Calculated properties

| formula | space group | case | functional | remark | isotropic component of the ¹⁷⁷Hf hyperfine tensor [MHz] | ¹⁷⁷Hf dipolar HFC A_dip (A∥ = A_iso + 2A_dip) [MHz] |
|---|---|---|---|---|---|---|
| polar orthorhombic HfO₂ | Pca2₁, No. 29 | Ti-Zr pair (Ti_{Hf}–Zr_{Hf}), charge -1, spin 1/2, about C1 symmetry, nucleus: Hf with 7 O at 2.05 to 2.26 Å, 3.54 Å from the atom with the most spin | hybrid DFT (HSE06) | hardly checked against measurements for such a metal; the electron may be partly the host's own; the isotropic part lacks core polarization | 4.73 | 0.20 |